Within HSE06 ΔSCF on r²SCAN+rVV10 geometries, an F atom (bonded to C; F-C 1.31 Å; one of 2 alike) of intact adsorbed hexafluorobutadiene on clean m-ZrO2(-111) (coverage 0.75 per nm²) (remark: its lab check passed, but had no case like this; at best metastable, as a reacted form is lower) is found to have a binding energy Eb of the fluorine 1s level with respect to the vacuum level of the surface without adsorbates (calibrated to one measured line) of 693.38 eV.

Within HSE06 ΔSCF on r²SCAN+rVV10 geometries, a surface F atom (bonded to Ti of the adsorbate; 0.4 Å above the adsorbate-free surface's top heavy atom) beside reacted Ti(NMe2)4 (split into C6H18FN3Ti (with F from the slab, with no bond to the surface) and C2H6N (on Si)) on fluorine-passivated Si(100)-2×1 surface with a single F on every dimer atom (coverage 0.85 per nm²) (remark: its lab check passed, but had no case like this; other products may be lower) is found to have a binding energy Eb of the fluorine 1s level with respect to the vacuum level of the surface without adsorbates (calibrated to one measured line) of 689.98 eV.

Within PBEsol ΔSCF on r²SCAN+rVV10 geometries, an F atom (bonded to Cl; F-Cl 1.70 Å) of intact adsorbed ClF3 on a-HfO2 with F coverage of 6.7 nm⁻² (coverage 0.84 per nm²) (remark: its lab check passed, but had no case like this; one small patch, and a learned potential made the glass; the surface is metastable, as it has a lower form; partly dissociated, with a bond stretched by over 18%; at best metastable, as a reacted form is lower; less sure, as electrons probably drifted into a level that the hole pulls down) is found to have a binding energy Eb of the fluorine 1s level with respect to the vacuum level of the surface without adsorbates (calibrated to one measured line) of 690.45 eV.

Within HSE06 ΔSCF on r²SCAN+rVV10 geometries, an F atom (bonded to La of the surface; accepting 3 H bonds from O) of reacted XeF2 (split into Xe (with no bond to the surface) and 2 × F (on La)) on hydroxylated hexagonal La2O3(0001) surface at a coverage of 10.0 OH nm⁻² (coverage 0.83 per nm²) (remark: its lab check passed, but had no case like this; one of several forms of this termination; the surface is metastable, as it has a lower form; other products may be lower; a little less sure, as it converged slowly) is found to have a binding energy Eb of the fluorine 1s level with respect to the vacuum level of the surface without adsorbates (calibrated to one measured line) of 686.42 eV.

Within r²SCAN ΔSCF on r²SCAN+rVV10 geometries, a surface F atom (bonded to Al, and to Mo of the adsorbate; level with the adsorbate-free surface's top heavy atom; one of 2 alike) beside intact adsorbed MoO2Cl2 on AlN(10-10), with one F on each top Al and one H on each top N (coverage 1.08 per nm²) (remark: its lab check passed, but had no case like this) is found to have a binding energy Eb of the fluorine 1s level with respect to the vacuum level of the surface without adsorbates (calibrated to one measured line) of 692.02 eV.

Within HSE06 ΔSCF on r²SCAN+rVV10 geometries, an F atom (in F3W; bonded to W, and to Si of the surface) of the adsorbed product of the step WF5* → WF4* + F* (earlier: WF6 dissociates at its bond to F) on bare (0001) face of beta-Si3N4 (coverage 0.67 per nm²) (remark: its lab check passed, but had no case like this; the surface is metastable, as it has a lower form; the product may have lower forms) is found to have a binding energy Eb of the fluorine 1s level with respect to the vacuum level of the surface without adsorbates (calibrated to one measured line) of 692.12 eV.

An F atom (bonded to C, and to Al of the surface) of intact adsorbed CH3F on bare α-Al2O3(0001) (coverage 0.73 per nm²) was studied in PBEsol ΔSCF on r²SCAN+rVV10 geometries (remark: its lab check passed, but had no case like this; less sure, as electrons probably drifted into a level that the hole pulls down), where its binding energy Eb of the fluorine 1s level with respect to the vacuum level of the surface without adsorbates (calibrated to one measured line) equals 694.00 eV.

An F atom (bonded to 2 Al of the surface; one of 2 alike) of the adsorbed product of the step WF5* → WF4* + F* (earlier: WF6 dissociates at its bond to F) on clean Al(111) surface (coverage 0.91 per nm²) was studied in PBEsol ΔSCF on r²SCAN+rVV10 geometries (remark: its lab check passed, but had no case like this; not fully relaxed in its magnetic state; may be in another magnetic state; the product may have lower forms), where its F 1s binding energy (referenced to the Fermi level, calibrated to one measured line) equals 685.94 eV.

Within PBEsol ΔSCF on r²SCAN+rVV10 geometries, an F atom (bonded to C, and to Ti of the surface) of intact adsorbed CHF3 on clean anatase-TiO2(101) slab (coverage 0.86 per nm²) (remark: its lab check passed, but had no case like this) is found to have a binding energy Eb of the fluorine 1s level with respect to the vacuum level of the surface without adsorbates (calibrated to one measured line) of 693.27 eV.

Within RPBE ΔSCF on r²SCAN+rVV10 geometries, an F atom (bonded to S; F-S 1.57 Å; one of 2 alike) of intact adsorbed SF4 on clean Cu(111) surface (coverage 1.14 per nm²) (remark: its lab check passed, but had no case like this) is found to have a F 1s binding energy (referenced to the Fermi level, calibrated to one measured line) of 686.38 eV.

Within r²SCAN ΔSCF on r²SCAN+rVV10 geometries, an F atom (bonded to 2 Mo of the surface) of reacted ClF3 (split into Cl (on Mo) and 3 × F (on Mo)) on half-monolayer (2×1) phase of O in triply coordinated sites on Mo(110) (coverage 0.89 per nm²) (remark: its lab check passed, but had no case like this; other products may be lower) is found to have a F 1s binding energy (referenced to the Fermi level, calibrated to one measured line) of 684.12 eV.